Simulation summary

At the r2SCAN+rVV10 level, a Mo atom (in a molecule with no bond to the surface; bonded to 4 N) of intact adsorbed Mo(NtBu)2(NMe2)2 on hydroxylated alpha-phase Al2O3 (0001) with 15.3 × 10¹⁴ bridging OH groups per cm² (coverage 0.73 per nm²) shows a smallest bonded Mo–N distance of 1.76 Å, a length of the longest molybdenum–nitrogen bond of 1.97 Å and a z − z(top heavy atom of the adsorbate-free surface) of 4.5 Å.
According to r2SCAN+rVV10, a Mo atom (in C6H18MoN3; bonded to 3 N, and to O of the surface) of the adsorbed product of the step O-H* + Mo(NMe2)4 → O-Mo(NMe2)3* + HNMe2 on low-cristobalite SiO2 (101) facet terminated by single silanols at 4.9/nm² (coverage 0.61 per nm²) (remark: the product may have lower forms) has a smallest bonded Mo–N distance of 1.90 Å, a length of the longest molybdenum–nitrogen bond of 1.96 Å, a Mo–O bond length to the surface of 1.92 Å and a z − z(top heavy atom of the adsorbate-free surface) of 1.5 Å.